The (001) surface of rock-salt LaSb in Fm-3m (9.8 Å film) was studied in DFT-PBE, where its average nearest-neighbor distance equals 3.225 angstrom, its film thickness (nucleus to nucleus) equals 6.600 angstrom and its minimum interatomic distance equals 3.176 angstrom.

A 2D sheet of 3R-MoSSe in R3m (4-layer) was studied in DFT (LDA) (remark: doubtful), where its work function φ equals 3.68 eV.

Within DFT (LDA), hexagonal WSiC₂ in P6₃mc is found to have a stiffness matrix element C33 of 506.4 GPa and a stiffness matrix element C44 of 85.16 GPa.

Within SevenNet-l3i5 (machine-learned potential), a neutral Au vacancy (next to 7 In and 1 Sn) in Au2In3Sn in R3m (24-atom cell, from the pure elements) is found to have an E_form of 0.90 eV.

Within DFT-r2SCAN, tetragonal ordered Hf₀.₅Zr₀.₅SiO₄ in I-4m2 (remark: doubtful: it includes the strain energy of another functional's geometry) is found to have a formation enthalpy of -3.49 eV/atom.

The (11-20) surface of rhombohedral InBP₂ in R3m (7.4 Å thick) was studied in WC, where its E_vac − E_VBM equals 4.99 eV.

Within DFT-PBE, a neutral vacant Ti site in orthorhombic ordered Zr₀.₅Ti₀.₅Si₂ in Amm2 (30 atoms per supercell) is found to have an average DOS within approximately ±0.4 eV of the Fermi level of 0.265 states/eV per atom.

A neutral vacant Al site in wurtzite aluminum nitride (36-atom cell, Al-rich growth conditions) was studied in DFT-r2SCAN, where its E_form equals 9.57 eV.